Calculated properties

Compound; Space group; System; Functional; Computed band gap [eV]; observed
SrZrZn4Sb4; P2/m; -1.5% biaxial strain in the (001) plane; DFT-PBEsol; 0.00; -
BaAl2SnO6; R32; -; HSE06@PBE; 1.71; -
KLaO6Zr2; Pmm2; -; DFT-PBE; 3.25; -
Ga2InN4Sc; Pm; uniaxial strain ∥ [100]: +4.5%; WC; 1.13; -
InS (indium(II) sulfide); R3m; at p = 1.5 GPa; HSE06@PBE; 1.39; InS (β, orthorhombic, Pnnm) at ambient pressure: band gap = 2.07 eV (indirect)
AuBiMo2O6; Pmm2; -; DFT-PBEsol; 0.00; -
IMg2P; R3m; -; DFT (LDA); 0.96; -
HfO8Si2Zr; I-4m2; uniaxial strain ∥ [100]: -1.6%; HSE06@PBE; 7.03; -
Ga5InN6; P2/m; -; GW (G0W0@PBE); 1.14; -
cubic AsCa3N; -; -; DFT (LDA); 0.52; -
N8SiTi5; I-4; -; DFT-PBE; 1.14; -
O6Sr2TiZr; P4/mmm; -; PBE0; 4.57; -
ordered Rb0.5Na0.5F; R-3m; at the lattice parameters of CsNaF2; HSE06@PBE; 7.22; -
NiPt; R-3m; uniaxial strain ∥ [0001]: +2.4%; DFT-r2SCAN; 0.00; unstrained Pt0.5Ni0.5 (alloy, disordered fcc, Fm-3m): band gap = 0 eV (a metal, no gap)
caesium silver indium chloride double perovskite; -; at p = 2 GPa; PBE0@PBE; 3.05; -
cubic hafnium(IV) oxide; -; -; r2SCAN0; 6.57; HfO2 (amorphous): band gap = 5.7 eV (electron energy loss spectroscopy)
cubic zirconium(IV) oxide; Fm-3m; -; GW (G0W0@PBE); 4.78; band gap = 5.8 eV (cubic fluorite, indirect)
tetragonal barium metatitanate; -; +1% strain along [100], no Poisson relaxation; GLLB-SC; 3.77; unstrained BaTiO3 (tetragonal, P4mm): band gap = 3.2 eV
Cr2CuK3O8; P-3m1; -; DFT-HSE06; 2.18; -
ordered Mg0.5Zn0.5O; P4/mmm; uniaxial strain ∥ [100]: +1%; DFT-PBE; 1.74; Mg0.5Zn0.5O (alloy): band gap = 4.5 eV (film)
TaNbMo2Co8; P3m1; +2% uniaxial strain along [1-100], other dimensions held; DFT-r2SCAN; 0.00; -
ordered Zr0.2Ti0.8N; Immm; -; SCAN; 0.00; -
ordered Ge0.75Si0.25O2; P2; sheared by +1.5% between the [001] and [010] axes; HSE06@PBE; 3.87; -
GeSeSn2Te2; P-3m1; (10-10) biaxial strain, ε = -1%; DFT (LDA); 0.00; -